{"compound": "SrCo2Ge2", "space_group": "I4/mmm", "system": "reaction: emptying_Sr", "method": "the RPA on a reaction (on r²SCAN's orbitals)", "mean energy to give off all its Sr as a solid by the RPA [eV per Sr atom]": 1.12}